Calculations on a surface Ru atom (bonded to 9 Ru, and to Cl of the adsorbate; 1.2 Å below the adsorbate-free surface's top heavy atom; one of 3 alike) beside the adsorbed product of the step Si2Cl6 → SiCl3* + SiCl3* (SiCl3 = trichlorosilyl) on 0.25 ML O(hcp)/Ru(0001)-(2×2) (coverage 0.99 per nm²) with r2SCAN ΔSCF on r2SCAN+rVV10 geometries (remark: its lab check passed, but had no case like this; the product may have lower forms) yield a binding energy of the Ru 3d5/2 photoemission line (zero at the Fermi level, calibrated using one measured line) of 279.64 eV, a Ru 3d5/2 relative binding energy (substrate line set to zero) of -0.35 eV, an initial-state contribution to the Ru 3d5/2 core-level shift relative to the substrate peak of -0.30 eV and a final-state (screening) contribution to the Ru 3d5/2 binding energy shift from the substrate line of -0.05 eV.